[r2SCAN meta-GGA] AgLaCaSi3 (Fmmm), Zn substituting for Si (site 1 of 2), sublattice concentration 1/12: cell parameter a = 8.393 Å, lattice constant b = 8.728 Å, c-axis length = 14.57 Å, avg. dopant–NN distance (3 neighbors) = 2.418 Å, volumetric strain based on volume per atom = 0.695 %
[r2SCAN meta-GGA] Ga6VTi5 (Immm): cell parameter a = 3.914 Å, lattice constant b = 7.904 Å, c-axis length = 11.73 Å, density ρ = 6.482 g/cc, avg. NN distance r_NN = 2.749 Å, minimum atomic pair distance r_min = 2.725 Å
[r2SCAN meta-GGA] NiSb2 (Pa-3): cell parameter a = 6.273 Å
[r2SCAN meta-GGA] BaSi2 (P6/mmm), Au substituting for Si, 6.25% Au: cell parameter a = 4.172 Å, c-axis length = 5.079 Å, avg. dopant–NN distance (3 neighbors) = 2.421 Å, volumetric strain based on volume per atom = 1.730 %